{"compound": "HgPbTlY", "space_group": "P4/mmm", "method": "DFT-r2SCAN", "volume [Å³/atom]": 26.1}